First-principles data

[rSCAN] AlGaBN3 (#63) (remark: doubtful: it includes the strain energy of another functional's geometry): ΔEf = -0.68 eV/atom
[PBE+rVV10L] Pb6SeS2Te3 (#157): ΔEf = -0.32 eV/atom
[PBEsol] Ga7N4P3 (#160): ΔEf = -0.28 eV/atom
[PBE] Ti2Li3SbO6 (#12): ΔEf = -2.07 eV/atom